ScCo2RuB2 in Cmmm; DFT-r2SCAN; volume: 11 Å³ per atom
Ga32As31 in P-43m, (110) surface; PET-MAD, on structures that it relaxed and DFT didn't (remark: on the Ga8As7 side of (110), next to As and Ga); energy of H2's fragments side by side by a learned potential, which relaxed the structures: -0.47 eV
zinc pyrovanadate in P21/c; DFT-r2SCAN; net moment: 0.0 μB per atom
Li2Sc2Zr5N8 in P3m1; DFT-PBEsol; bulk modulus: 201 GPa
LaBiHfO6 in P312; DFT-r2SCAN; density: 7.58 g/cm³; energy above competing phases: 73 meV/atom; cohesive energy: 5.94 eV/atom
BiSb3Te6 in R-3m; r2SCAN+D4; density: 6.60 g/cm³; energy above competing phases: -4 meV/atom
W3Sb2O12 in R32; r2SCAN+U+rVV10; net moment: 0.0 μB per atom
PbSm2ZrO7 in P2/c, neutral V_O, O-rich; DFT-r2SCAN; defect formation energy: 2.2 eV